Task: estimate the r2SCAN on r2SCAN+rVV10 geometries result for a t-ZrO₂ (100) slab in vacuum (P42/nmc, 8 cation layers) (indexed on a 3.6 × 3.6 × 5.2 Å cell, with 3 H2O taken up on each face per 37 Å² cell) (remark: not checked against measurements; it may have no barrier to the lower form; only metastable).
Answer: E_form from bulk monoclinic P21/c and free molecular H₂O at 0 K 24.2 meV per cation

Task: estimate the r2SCAN on r2SCAN+rVV10 geometries result for an unsupported (010) nanosheet comprising 6 cationic layers of orthorhombic Pbcn-HfO₂ (indexed on a 4.9 × 5.7 × 5.2 Å cell, with 1 H2O taken up on each face per 25 Å² cell) (remark: not checked against measurements; it may have no barrier to the lower form; only metastable).
Answer: E_form from bulk monoclinic P21/c and free molecular H₂O at 0 K 263.8 meV per cation